First-principles data

| Formula | Symmetry | System | Theory | Remark | Result | lab value |
|---|---|---|---|---|---|---|
| rhombohedral NaBiS2 | R-3m | (11-20) surface, thickness t = 4.0 Å | r2SCAN meta-GGA | - | surface energy 0.30 J/m² | - |
| α-Ga2O3 | R-3c | (0001) surface, 6.7 Å film | DFT (PBEsol) | - | electron affinity 4.08 eV | Ga2O3 (C2/m): electron affinity = 4 eV (approximate) |
| bcc Fe | - | substitutional Mo, 1 of 32 replaced | DFT (PBEsol) | doubtful | substitution energy 0.08 eV | - |
| tetragonal FeCoNiAl | P4mm | (1 1 0) surface, thickness t = 8.1 Å | DFT (PBEsol) | - | net magnetic moment 1.07 μB per atom | - |